Calculated properties

r²SCAN gives TiCoZn2 (P2_1/m) a (ρλ)_max (worst transport axis) of 48.9 ×10⁻¹⁶ Ω m².

HSE gives AuSn2Sb (R3m) a calculated energy gap of 0.00 eV.

r²SCAN gives Sc4GeSbSe2 (P2/m) a CIELAB lightness L* of 70, an a* coordinate in CIELAB color space of 0.00, a b* of 4 and a chroma (C*ab) of 4.

r²SCAN predicts that HoWB4 (Pbam) has an electric field gradient (EFG) Vzz at tungsten nuclei of -9.78 ×10²¹ V/m² and a ηQ(W) of 0.03.